Relaxed structures from a DFT study of NH2 adsorbed on Ru(10-15) precovered with 2.4 Me-amd per nm²

They can include metastable forms and reference structures, such as a clean host or a free molecule. Learned potentials proposed many of the starting structures, and made any amorphous part.

A slab (C16H38N9Ru100), relaxed in rev-vdW-DF2 with the first 50 atoms held:
163
Lattice="14.2115 0 0 -6.4626 11.9131 0 0 0 25" pbc="T T F"
Ru 7.378 0.919 6
Ru 6.086 3.301 6
Ru 4.793 5.684 6
Ru 3.501 8.067 6
Ru 2.208 10.449 6
Ru 0.273 0.148 6.134
Ru -1.02 2.53 6.134
Ru -2.312 4.913 6.134
Ru -3.605 7.296 6.134
Ru -4.897 9.678 6.134
Ru 4.793 1.058 6.803
Ru 3.501 3.441 6.803
Ru 2.208 5.824 6.803
Ru 0.916 8.206 6.803
Ru -0.377 10.589 6.803
Ru 11.899 0.287 6.937
Ru 10.607 2.67 6.937
Ru 9.314 5.053 6.937
Ru 8.022 7.435 6.937
Ru 6.729 9.818 6.937
Ru 2.208 1.198 7.607
Ru 0.916 3.581 7.607
Ru -0.377 5.963 7.607
Ru -1.669 8.346 7.607
Ru -2.962 10.729 7.607
Ru 9.314 0.427 7.741
Ru 8.022 2.81 7.741
Ru 6.729 5.192 7.741
Ru 5.437 7.575 7.741
Ru 4.144 9.957 7.741
Ru -0.377 1.338 8.411
Ru -1.669 3.72 8.411
Ru -2.962 6.103 8.411
Ru -4.254 8.485 8.411
Ru -5.547 10.868 8.411
Ru 6.729 0.567 8.544
Ru 5.437 2.949 8.544
Ru 4.144 5.332 8.544
Ru 2.852 7.714 8.544
Ru 1.559 10.097 8.544
Ru 11.25 1.477 9.214
Ru 9.957 3.86 9.214
Ru 8.665 6.242 9.214
Ru 7.372 8.625 9.214
Ru 6.08 11.008 9.214
Ru 4.144 0.706 9.348
Ru 2.852 3.089 9.348
Ru 1.559 5.471 9.348
Ru 0.267 7.854 9.348
Ru -1.026 10.237 9.348
Ru 8.673 1.619 10.025
Ru 7.368 4.001 10.013
Ru 6.09 6.398 10.031
Ru 4.803 8.769 10.041
Ru 3.501 11.147 10.028
Ru 1.569 0.845 10.125
Ru 0.273 3.227 10.117
Ru -1.011 5.615 10.122
Ru -2.311 7.997 10.119
Ru -3.601 10.379 10.124
Ru 6.086 1.757 10.757
Ru 4.782 4.141 10.793
Ru 3.498 6.529 10.76
Ru 2.195 8.901 10.778
Ru 0.909 11.294 10.777
Ru 13.179 0.978 10.945
Ru 11.876 3.376 10.943
Ru 10.59 5.753 10.942
Ru 9.305 8.12 10.948
Ru 8.001 10.516 10.945
Ru 3.482 1.882 11.643
Ru 2.176 4.272 11.646
Ru 0.897 6.656 11.648
Ru -0.394 9.034 11.643
Ru 10.595 1.121 11.734
Ru 9.281 3.504 11.71
Ru 8.01 5.864 11.719
Ru 5.4 10.673 11.744
Ru -1.687 11.413 11.654
Ru 6.665 8.237 11.825
Ru 0.897 2.014 12.324
Ru -0.406 4.422 12.319
Ru -1.714 6.763 12.337
Ru -2.996 9.175 12.346
Ru -4.279 11.542 12.343
Ru 7.957 1.256 12.468
Ru 6.653 3.607 12.478
Ru 5.348 5.968 12.479
Ru 4.012 8.384 12.49
Ru 2.788 10.745 12.472
Ru 12.642 2.217 13.138
Ru 11.226 4.58 13.128
Ru 8.706 9.34 13.081
Ru 4.178 3.804 13.221
Ru 10.087 6.972 13.152
Ru 7.435 11.782 13.15
Ru 5.436 1.41 13.283
Ru 2.862 6.173 13.299
Ru 1.543 8.519 13.306
Ru 0.306 10.999 13.29
N 7.028 8.397 13.891
H 7.149 7.487 14.35
H 6.316 8.946 14.385
H 10.447 2.211 14.738
N 10.222 4.293 14.912
H -0.798 9.121 14.938
H -0.845 4.411 15.009
N -0.981 2.323 15.127
N 9.781 6.562 15.134
N 0.86 7.851 15.13
N 13.852 0.086 15.207
H 2.56 10.629 15.21
N 5.306 1.023 15.287
H 3.477 2.026 15.327
H 8.838 2.715 15.282
N 2.478 6.189 15.311
N 0.654 11.49 15.28
C 9.919 2.935 15.372
H 8.158 10.066 15.367
H 4.164 5.006 15.645
C 9.697 5.307 15.608
C -0.417 8.364 15.634
H -4.222 8.584 15.594
H -1.177 7.561 15.684
C -0.597 1.249 15.828
C -0.849 3.626 15.782
C 1.447 6.869 15.834
C 6.251 0.342 15.955
C 4.214 1.632 16.042
C 7.844 10.883 16.029
C 1.865 11.029 15.962
C 9.594 7.674 16.067
C 3.238 5.284 16.173
H 0.094 3.702 16.35
H 8.532 7.858 16.312
H 10.237 2.773 16.419
H 2.682 4.354 16.391
H -1.696 3.85 16.458
H 2.376 11.853 16.492
H -0.321 8.828 16.633
H 3.694 0.891 16.678
H 4.559 2.465 16.683
H 8.171 4.291 16.713
H 1.66 10.212 16.677
H 7.044 10.489 16.686
H -5.495 11.149 16.653
C 8.973 5.022 16.902
H -4.063 7.51 17.009
H 3.527 5.76 17.127
H -0.164 6.266 17.125
C 0.902 6.532 17.202
C -0.401 1.354 17.325
H 8.518 5.921 17.326
C 6.313 0.466 17.458
H 0.666 1.494 17.577
H -0.959 2.196 17.745
H 9.642 4.579 17.659
H 1.426 5.695 17.67
H 13.477 0.438 17.827
H 6.48 1.515 17.755
H 5.356 0.158 17.904
H 0.964 7.402 17.875
H 0.641 11.765 17.897

A slab (C16H38N9Ru100), relaxed in rev-vdW-DF2 with the first 50 atoms held:
163
Lattice="14.2115 0 0 -6.4626 11.9131 0 0 0 25" pbc="T T F"
Ru 7.378 0.919 6
Ru 6.086 3.301 6
Ru 4.793 5.684 6
Ru 3.501 8.067 6
Ru 2.208 10.449 6
Ru 0.273 0.148 6.134
Ru -1.02 2.53 6.134
Ru -2.312 4.913 6.134
Ru -3.605 7.296 6.134
Ru -4.897 9.678 6.134
Ru 4.793 1.058 6.803
Ru 3.501 3.441 6.803
Ru 2.208 5.824 6.803
Ru 0.916 8.206 6.803
Ru -0.377 10.589 6.803
Ru 11.899 0.287 6.937
Ru 10.607 2.67 6.937
Ru 9.314 5.053 6.937
Ru 8.022 7.435 6.937
Ru 6.729 9.818 6.937
Ru 2.208 1.198 7.607
Ru 0.916 3.581 7.607
Ru -0.377 5.963 7.607
Ru -1.669 8.346 7.607
Ru -2.962 10.729 7.607
Ru 9.314 0.427 7.741
Ru 8.022 2.81 7.741
Ru 6.729 5.192 7.741
Ru 5.437 7.575 7.741
Ru 4.144 9.957 7.741
Ru -0.377 1.338 8.411
Ru -1.669 3.72 8.411
Ru -2.962 6.103 8.411
Ru -4.254 8.485 8.411
Ru -5.547 10.868 8.411
Ru 6.729 0.567 8.544
Ru 5.437 2.949 8.544
Ru 4.144 5.332 8.544
Ru 2.852 7.714 8.544
Ru 1.559 10.097 8.544
Ru 11.25 1.477 9.214
Ru 9.957 3.86 9.214
Ru 8.665 6.242 9.214
Ru 7.372 8.625 9.214
Ru 6.08 11.008 9.214
Ru 4.144 0.706 9.348
Ru 2.852 3.089 9.348
Ru 1.559 5.471 9.348
Ru 0.267 7.854 9.348
Ru -1.026 10.237 9.348
Ru 8.673 1.624 10.026
Ru 7.376 4.005 10.013
Ru 6.088 6.385 10.01
Ru 4.79 8.767 10.025
Ru 3.495 11.148 10.02
Ru 1.565 0.858 10.126
Ru 0.282 3.221 10.115
Ru -1.016 5.626 10.12
Ru -2.31 8.002 10.145
Ru -3.592 10.371 10.129
Ru 6.082 1.762 10.762
Ru 4.789 4.145 10.78
Ru 3.499 6.528 10.769
Ru 2.196 8.906 10.764
Ru 0.909 11.292 10.782
Ru 13.177 0.977 10.94
Ru 11.891 3.363 10.934
Ru 10.601 5.735 10.911
Ru 9.292 8.149 10.946
Ru 7.989 10.507 10.957
Ru 0.892 6.659 11.647
Ru -1.676 11.412 11.65
Ru 10.579 1.114 11.725
Ru 3.481 1.888 11.651
Ru 9.286 3.504 11.729
Ru 2.181 4.269 11.652
Ru 7.997 5.875 11.726
Ru 6.699 8.268 11.726
Ru -0.393 9.044 11.654
Ru 5.4 10.651 11.726
Ru -0.377 4.419 12.311
Ru -1.714 6.751 12.34
Ru -4.306 11.596 12.312
Ru 0.836 2.006 12.359
Ru -3.025 9.153 12.417
Ru 7.967 1.26 12.466
Ru 6.67 3.621 12.473
Ru 5.371 6.01 12.468
Ru 4.051 8.389 12.478
Ru 2.796 10.744 12.469
Ru 12.561 2.267 13.116
Ru 11.336 4.537 13.104
Ru 9.954 6.907 13.098
Ru 7.423 11.725 13.145
Ru 4.194 3.819 13.208
Ru 8.693 9.354 13.171
Ru 5.448 1.412 13.274
Ru 2.884 6.175 13.295
Ru 1.561 8.524 13.291
Ru 0.316 11.004 13.296
H -3.549 11.638 14.312
N -3.734 9.528 14.558
N 11.498 3.179 14.706
H 7.746 6.875 14.667
N 7.393 8.939 14.794
H 6.051 7.288 14.94
H -0.827 8.781 14.893
H 10.627 2.711 14.975
N 6.922 11.198 15.044
N -3.925 7.279 15.089
C -3.491 10.866 15.109
C 7.091 7.57 15.204
N 1.05 7.914 15.183
H 2.46 10.347 15.246
N 5.488 1.193 15.313
N 2.78 6.374 15.342
N 0.731 11.532 15.272
C 6.722 9.912 15.402
H 3.68 2.228 15.45
H 12.017 3.457 15.542
H 9.834 5.299 15.548
C -3.707 8.519 15.488
H -2.466 10.964 15.507
H 4.465 5.168 15.57
H 13.452 1.262 15.701
C -0.243 8.345 15.716
C 6.468 0.526 15.942
H 11.844 0.527 15.871
C 1.793 7.073 15.919
C 1.949 11.046 15.922
H -4.237 11.143 15.874
C 12.929 0.332 15.958
H 4.97 8.844 15.988
C 4.532 1.97 16.099
C 10.211 6.192 16.061
H -0.814 7.489 16.118
H 2.649 11.873 16.144
C 3.679 5.608 16.201
H 7.233 7.426 16.293
C 5.678 9.56 16.438
H 4.967 2.913 16.476
H -3.006 5.946 16.476
H -0.144 9.116 16.504
H 3.155 4.787 16.723
H 5.108 10.437 16.759
H 9.524 6.429 16.892
C -3.485 8.846 16.942
H 1.737 10.508 16.866
H 13.168 0.082 17.008
H 4.134 1.395 16.956
H 4.174 6.244 16.96
H -2.662 9.563 17.067
H 6.114 9.078 17.327
C 6.803 0.817 17.386
C 1.508 6.883 17.39
H -4.389 9.315 17.367
H 7.825 1.221 17.454
H -3.253 7.953 17.529
H 1.055 5.893 17.573
H 6.123 1.548 17.832
H 0.827 7.647 17.777
H 2.437 6.923 17.974
H 0.32 11.815 17.998

A slab (C16H38N9Ru100), relaxed in rev-vdW-DF2 with the first 50 atoms held:
163
Lattice="14.2115 0 0 -6.4626 11.9131 0 0 0 25" pbc="T T F"
Ru 7.378 0.919 6
Ru 6.086 3.301 6
Ru 4.793 5.684 6
Ru 3.501 8.067 6
Ru 2.208 10.449 6
Ru 0.273 0.148 6.134
Ru -1.02 2.53 6.134
Ru -2.312 4.913 6.134
Ru -3.605 7.296 6.134
Ru -4.897 9.678 6.134
Ru 4.793 1.058 6.803
Ru 3.501 3.441 6.803
Ru 2.208 5.824 6.803
Ru 0.916 8.206 6.803
Ru -0.377 10.589 6.803
Ru 11.899 0.287 6.937
Ru 10.607 2.67 6.937
Ru 9.314 5.053 6.937
Ru 8.022 7.435 6.937
Ru 6.729 9.818 6.937
Ru 2.208 1.198 7.607
Ru 0.916 3.581 7.607
Ru -0.377 5.963 7.607
Ru -1.669 8.346 7.607
Ru -2.962 10.729 7.607
Ru 9.314 0.427 7.741
Ru 8.022 2.81 7.741
Ru 6.729 5.192 7.741
Ru 5.437 7.575 7.741
Ru 4.144 9.957 7.741
Ru -0.377 1.338 8.411
Ru -1.669 3.72 8.411
Ru -2.962 6.103 8.411
Ru -4.254 8.485 8.411
Ru -5.547 10.868 8.411
Ru 6.729 0.567 8.544
Ru 5.437 2.949 8.544
Ru 4.144 5.332 8.544
Ru 2.852 7.714 8.544
Ru 1.559 10.097 8.544
Ru 11.25 1.477 9.214
Ru 9.957 3.86 9.214
Ru 8.665 6.242 9.214
Ru 7.372 8.625 9.214
Ru 6.08 11.008 9.214
Ru 4.144 0.706 9.348
Ru 2.852 3.089 9.348
Ru 1.559 5.471 9.348
Ru 0.267 7.854 9.348
Ru -1.026 10.237 9.348
Ru 8.661 1.618 10.013
Ru 7.383 4.015 10.031
Ru 6.096 6.387 10.041
Ru 4.794 8.765 10.027
Ru 3.503 11.149 10.026
Ru 1.566 0.845 10.116
Ru 0.282 3.233 10.121
Ru -1.018 5.615 10.119
Ru -2.308 7.996 10.124
Ru -3.601 10.376 10.126
Ru 6.075 1.758 10.793
Ru 4.791 4.146 10.76
Ru 3.488 6.518 10.776
Ru 2.202 8.911 10.779
Ru 0.916 11.288 10.758
Ru 13.169 0.993 10.943
Ru 11.883 3.371 10.941
Ru 10.598 5.738 10.948
Ru 9.294 8.134 10.945
Ru 8.009 10.509 10.944
Ru 3.47 1.89 11.646
Ru 2.19 4.273 11.647
Ru 0.898 6.652 11.642
Ru -1.688 11.413 11.643
Ru 10.575 1.122 11.711
Ru 9.303 3.481 11.72
Ru 6.694 8.29 11.745
Ru -0.395 9.03 11.655
Ru 5.425 10.652 11.734
Ru 7.958 5.854 11.825
Ru 0.887 2.04 12.319
Ru -0.421 4.381 12.337
Ru -1.704 6.792 12.346
Ru -2.985 9.16 12.343
Ru -4.272 11.545 12.324
Ru 7.947 1.228 12.477
Ru 6.641 3.585 12.479
Ru 5.306 6.001 12.49
Ru 4.085 8.362 12.469
Ru 2.792 10.787 12.466
Ru 12.52 2.199 13.128
Ru 9.998 6.958 13.081
Ru 7.472 11.748 13.137
Ru 5.471 1.421 13.221
Ru 11.379 4.59 13.152
Ru 8.726 9.4 13.151
Ru 4.154 3.791 13.299
Ru 2.833 6.135 13.303
Ru 1.603 8.616 13.289
Ru 0.267 10.937 13.282
N 8.321 6.015 13.892
H 8.442 5.105 14.351
H 7.607 6.563 14.386
H 5.279 11.751 14.741
N 11.53 1.919 14.92
H 0.466 2.042 14.989
H 0.515 6.766 14.957
N 11.087 4.189 15.139
N 2.165 5.484 15.136
N -6.134 11.867 15.121
N 8.688 9.628 15.208
H 10.145 0.349 15.313
N 3.783 3.822 15.313
H 3.759 7.973 15.254
N 2.013 9.134 15.264
N 0.244 10.63 15.304
C 11.229 0.563 15.385
H 9.425 7.683 15.372
H -1.644 11.509 15.406
H 5.478 2.654 15.64
C 11.015 2.937 15.621
H -2.923 6.216 15.581
H 0.137 5.221 15.735
C 0.902 6.015 15.656
C 0.472 1.261 15.766
C 2.759 4.509 15.842
C -5.746 10.796 15.824
C 3.215 8.639 15.937
C 1.228 9.979 15.942
C 9.14 8.512 16.032
C 10.907 5.307 16.066
C -0.805 11.286 16.081
C 4.556 2.93 16.175
H 3.896 9.466 16.215
H 1.424 1.34 16.319
H 9.848 5.485 16.327
H 11.564 0.4 16.427
H 4.008 1.998 16.406
H 5.999 0.325 16.528
H -0.365 1.49 16.453
H 1.024 6.495 16.646
H -4.182 8.769 16.635
H 8.347 8.14 16.71
H 9.512 1.925 16.764
H 2.973 8.062 16.849
C 10.318 2.656 16.931
H -1.188 10.632 16.886
H -2.733 5.154 17
H 4.851 3.415 17.123
H 1.164 3.937 17.167
C 2.234 4.188 17.222
C -5.526 10.91 17.317
H 9.873 3.557 17.363
C 1.492 10.219 17.41
H 2.526 10.572 17.549
H -4.454 11.041 17.55
H 11.004 2.216 17.674
H 2.755 3.346 17.684
H -6.069 11.761 17.74
H 8.351 10.001 17.832
H 0.819 10.969 17.834
H 2.323 5.06 17.889
H 1.392 9.29 17.994

A slab (C16H38N9Ru100), relaxed in rev-vdW-DF2 with the first 50 atoms held:
163
Lattice="14.2115 0 0 -6.4626 11.9131 0 0 0 25" pbc="T T F"
Ru 7.378 0.919 6
Ru 6.086 3.301 6
Ru 4.793 5.684 6
Ru 3.501 8.067 6
Ru 2.208 10.449 6
Ru 0.273 0.148 6.134
Ru -1.02 2.53 6.134
Ru -2.312 4.913 6.134
Ru -3.605 7.296 6.134
Ru -4.897 9.678 6.134
Ru 4.793 1.058 6.803
Ru 3.501 3.441 6.803
Ru 2.208 5.824 6.803
Ru 0.916 8.206 6.803
Ru -0.377 10.589 6.803
Ru 11.899 0.287 6.937
Ru 10.607 2.67 6.937
Ru 9.314 5.053 6.937
Ru 8.022 7.435 6.937
Ru 6.729 9.818 6.937
Ru 2.208 1.198 7.607
Ru 0.916 3.581 7.607
Ru -0.377 5.963 7.607
Ru -1.669 8.346 7.607
Ru -2.962 10.729 7.607
Ru 9.314 0.427 7.741
Ru 8.022 2.81 7.741
Ru 6.729 5.192 7.741
Ru 5.437 7.575 7.741
Ru 4.144 9.957 7.741
Ru -0.377 1.338 8.411
Ru -1.669 3.72 8.411
Ru -2.962 6.103 8.411
Ru -4.254 8.485 8.411
Ru -5.547 10.868 8.411
Ru 6.729 0.567 8.544
Ru 5.437 2.949 8.544
Ru 4.144 5.332 8.544
Ru 2.852 7.714 8.544
Ru 1.559 10.097 8.544
Ru 11.25 1.477 9.214
Ru 9.957 3.86 9.214
Ru 8.665 6.242 9.214
Ru 7.372 8.625 9.214
Ru 6.08 11.008 9.214
Ru 4.144 0.706 9.348
Ru 2.852 3.089 9.348
Ru 1.559 5.471 9.348
Ru 0.267 7.854 9.348
Ru -1.026 10.237 9.348
Ru 8.665 1.62 10.022
Ru 7.371 3.999 10.019
Ru 6.088 6.387 10.022
Ru 4.791 8.771 10.012
Ru 3.5 11.148 10.015
Ru 1.571 0.852 10.122
Ru 0.282 3.234 10.127
Ru -1.02 5.625 10.13
Ru -2.311 7.991 10.136
Ru -3.599 10.374 10.13
Ru 6.072 1.753 10.767
Ru 4.789 4.141 10.784
Ru 3.497 6.523 10.774
Ru 2.198 8.909 10.781
Ru 0.914 11.292 10.768
Ru 13.177 0.991 10.941
Ru 11.877 3.357 10.937
Ru 10.598 5.73 10.928
Ru 9.29 8.15 10.925
Ru 8.006 10.515 10.946
Ru 0.896 6.653 11.643
Ru -0.393 9.036 11.642
Ru -1.693 11.413 11.647
Ru 10.588 1.104 11.706
Ru 3.483 1.89 11.655
Ru 9.273 3.492 11.731
Ru 2.185 4.267 11.662
Ru 7.999 5.88 11.728
Ru 6.703 8.274 11.715
Ru 5.417 10.651 11.727
Ru 0.867 2.017 12.347
Ru -0.392 4.395 12.325
Ru -3.018 9.174 12.343
Ru -4.297 11.53 12.343
Ru -1.721 6.769 12.441
Ru 7.936 1.241 12.481
Ru 6.679 3.591 12.467
Ru 5.398 6.022 12.457
Ru 4.093 8.397 12.461
Ru 2.788 10.783 12.473
Ru 12.583 2.259 13.105
Ru 9.936 6.902 13.084
Ru 8.667 9.356 13.146
Ru 7.465 11.745 13.146
Ru 11.216 4.527 13.196
Ru 1.63 8.587 13.216
Ru 5.428 1.374 13.286
Ru 4.19 3.848 13.289
Ru 2.891 6.185 13.281
Ru 0.308 10.956 13.298
N 11.234 2.862 14.542
H 0.519 7.218 14.548
H 10.353 2.334 14.558
N -1.529 6.937 14.563
H 7.775 7.061 14.729
N 10.638 5.888 14.841
H 3.028 1.775 14.937
N 7.65 9.14 14.93
N 4.808 0.69 15.133
C -0.359 7.559 15.147
H -0.427 8.662 15.108
N 7.237 11.413 15.147
H 6.357 3.078 15.168
H 8.944 4.724 15.183
H 6.182 7.629 15.241
N 4.694 4.355 15.253
N 3.323 6.243 15.312
N 0.18 11.195 15.337
C -2.522 6.611 15.364
C 7.271 7.798 15.367
H 2.474 8.151 15.4
H 11.55 3.042 15.5
C 3.494 1.08 15.646
H -0.34 1.536 15.562
C 7.154 10.169 15.634
H 2.145 10.577 15.641
H 2.825 0.203 15.734
C 9.673 5.295 15.774
C 5.811 3.672 15.915
C 4.145 5.377 15.923
C -0.907 11.776 15.874
C 13.479 0.631 16.047
C 2.884 7.396 16.092
H -0.168 7.229 16.181
C 1.228 10.706 16.232
H 12.406 0.799 16.251
H 6.523 4.389 16.361
H 9.126 6.053 16.354
H 7.546 7.61 16.422
H 10.168 4.607 16.482
H 3.559 1.58 16.63
H 3.715 7.89 16.627
H 5.473 2.973 16.702
H 0.981 9.729 16.689
C -2.551 7.026 16.813
H 2.098 7.139 16.826
H 5.63 9.199 16.789
H -0.2 0.498 17.006
H -2.042 7.987 16.955
C 6.464 9.9 16.951
H 1.438 11.424 17.044
H -3.584 7.133 17.164
H -2.349 11.084 17.304
C -1.319 11.474 17.295
C 4.468 5.565 17.392
H 6.052 10.811 17.394
H -2.056 6.28 17.459
H 5.32 6.254 17.528
H 7.144 9.432 17.681
H -0.667 10.73 17.763
H 5.147 0.469 17.919
H 4.732 4.615 17.866
H 3.613 5.989 17.932
